Calculated properties

[r2SCAN+rVV10] NbS4 in P2/m, no. 10: crystallographic density D_x = 3.26 g/cc, cohesive energy = 4.55 eV per atom; vs lab value: NbS4 (amorphous): density 3.38 g/cm³ (mechanochemically prepared powder, gas pycnometry)
[rev-vdW-DF2] CuBr2 in C2/c, no. 15: crystallographic density D_x = 4.30 g/cc, E_compound − E_competing phases = 86 meV per atom; vs lab value: CuBr2 (phase not stated): density 4.71 g/cm³ (monoclinic crystals)